First-principles data

Q: What does CCSD(T)//ωB97X-D3(BJ) give for the process AuF(g) + e⁻ → Au⁺(g) + F(g) + 2e⁻ (remark: not checked against measurements)?
A: The thermochemical threshold energy at 0 K is 12.15 eV.

Task: estimate the CCSD(T)//ωB97X-D3(BJ) result for the appearance of Br⁺ from gaseous TiClBr under electron impact (co-products: TiCl + 2 e⁻) (remark: not checked against measurements).
Answer: thermochemical threshold energy at 0 K 16.17 eV

Task: estimate the r2SCAN+rVV10 result for CF4 adsorbed on β-Si3N4(0001) with 6.0 F and 6.0 NH per nm² (coverage 0.67 per nm², intact) (remark: not checked against measurements).
Answer: adsorption energy (negative if bound) -0.28 eV

Q: What does r2SCAN + Kubo-Greenwood on PBEsol geometries give for randomly placed Si atoms on Mo sites in Mo5Si3 (I4/mcm) (6.2 per 100 lattice sites, or 10% of the Mo sites, atoms at rest, averaged over directions) (remark: not checked against measurements)?
A: The residual resistivity is 138 μΩ cm and the residual resistivity per defect concentration is 22 μΩ cm per % of sites.